Computed values

At the ωB97M-V without VV10//ωB97X-D3(BJ) level, gaseous As(OMe) (name: methoxoarsenic) shows a dipole moment of 1.23 D. At the r²SCAN+rVV10 level, C6H6 adsorbed on non-crystalline Al2O3 with 7.2 surface OH groups per square nanometer (surface cell area 1.11 nm²) (remark: includes a surface proton's move; one patch of a glass that a learned potential made; the slab has a lower form) shows a shortest distance from the molecule's C to the surface's H of 2.28 Å and a net Bader charge of the adsorbed molecule of 0.03 e. At the scalar-relativistic ωB97M-V level, the V–Bi pair (neutral atoms, isolated) (pair energy minus the sum of the isolated-atom energies, lowest state found) (remark: not checked against measurements) shows an interaction energy (0.7 Å apart) of 791.2 eV, an interaction energy (0.8 Å apart) of 477.1 eV and an interaction energy (0.9 Å apart) of 302.5 eV. According to harmonic transition-state theory on RPBE//rev-vdW-DF2, the reaction Ru(chd)(CO)* → Ru(CO)* + chd* on Ru(0001) (chd: 1,3-cyclohexadiene) (remark: close to its periodic image, so may depend on the cell's size; DFT didn't follow the whole path) has a log10 of the forward rate constant in s⁻¹ (200 °C) of 3.9, a log10 of the forward rate constant in s⁻¹ (300 °C) of 5.5, a log10 of the forward rate constant in s⁻¹ (400 °C) of 6.6 and a log10 of the backward rate constant in s⁻¹ (300 °C, per site at unit coverages) of 4.3. According to ωB97M-V/C-PCM//B3LYP-D4, the aqueous cleavage of the Si-O bond of Si(CH2Cl)(OH)2-OSiH3 (a cluster model of a low-k film or a silane's monolayer) by HF with H3O⁺ (microsolvated by 3 additional H2O, c(preassociated etchant) = 1 mol/L, associative path) (remark: this method missed its lab check; the vibrations don't confirm a saddle) has a Gibbs energy of the fourth transition state relative to the separated reactants (Si-O breaks, 25 °C) of 39.0 kJ/mol. According to r²SCAN+rVV10//rev-vdW-DF2, the reaction Mo(N(CH3)2)4* → Mo(N(CH3)2)3* + N(CH3)2* on Mo(110) precovered with 11.4 H per nm² (supercell area of 1.75 nm²) (remark: the same calculation in rev-vdW-DF2 missed its lab check on clean surfaces' barriers) has an activation barrier from the adsorbed reactant of 0.19 eV, an energy of the transition state relative to the gas-phase reactant of -3.11 eV and an energy of the transition state less that on the clean surface, both relative to the gas of 1.24 eV. At the r2SCAN meta-GGA level, an In atom (bonded to 6 O; 3.12 Å from the defect) at interstitial H (charge -1; as a hydroxyl; nearest metals Zn at 2.2 Å, Zn at 2.4 Å, In at 2.8 Å, Ga at 2.9 Å and Zn at 3.1 Å) in amorphous InGaZnO4 (a-InGaZnO4) (remark: not checked against measurements; a learned potential made the glass; metals trap two of the electrons, and in HSE06 such forms are almost never as stable as charge +1; includes a lasting rearrangement of the glass; without the cell's charged background, about 0.2 eV higher per unit of positive charge; with the core hole its sign may differ) shows an initial-state In 1s binding-energy shift (relative to its element's mean in the defect-free film) of 0.20 eV and an initial-state In 1s binding-energy shift (relative to the same atom without the defect) of -0.14 eV. According to HSE06 (partly with r²SCAN force constants) + T-matrix and Boltzmann transport, platinum incorporated on the aluminum sublattice in aluminum nitride (AlN) (charge state 0, 3 unpaired spins, defect concentration 1e20 cm⁻³) (remark: the same calculation in r2SCAN missed its lab check; leaves out scattering by the defect's spin or reorientation) has a lattice thermal conductivity at 300 K (perpendicular to c) of 119 W/(m K) and a lattice thermal conductivity at 300 K (along c) of 128 W/(m K). At the harmonic transition-state theory on r²SCAN+rVV10//rev-vdW-DF2 level, the bond scission of adsorbed Al(C2H5)I2 that gives AlI2* and C2H5* on the Al-terminated (110) surface of Al3Ta (remark: the same calculation in rev-vdW-DF2 missed its lab check on barriers) shows a log10 of the forward rate constant in s⁻¹ (200 °C) of 5.3, a log10 of the forward rate constant in s⁻¹ (300 °C) of 6.6, a log10 of the forward rate constant in s⁻¹ (400 °C) of 7.5, a log10 of the backward rate constant in s⁻¹ (300 °C, per site at unit coverages) of 10.4 and a log10 of the reaction probability per collision from the gas (300 °C) of 0.0. According to r²SCAN on PBEsol geometries, HfN (amorphous) (quenched from the melt) (remark: a learned potential made the glass) has a rough share of the projected density of states at the Fermi level (on Hf) of 85 % and a rough share of the projected density of states at the Fermi level (on N) of 15 %. At the r2SCAN meta-GGA level, cleavage through a sheet of Ca on Al sites in the (111) plane of Al (Fm-3m) (3.63 Ca per nm² or 1 per 4 primitive cells of the plane, neutral cell, cut between atomic planes 2.30 Å apart, with Ca on the relaxed surface after cleaving) shows a work function (of the face with Ca) of 2.16 eV. According to ωB97M-V/C-PCM//B3LYP-D4, the reaction HBr + In(OH)2(NH2)(H2O) → NH3 + InBr(OH)2(H2O) in aqueous solution (1 M in pure H2O, no dissociation, no explicit solvent waters) (remark: checked against only a few measurements) has a Gibbs energy of reaction at 25 °C of -68.1 kJ/mol.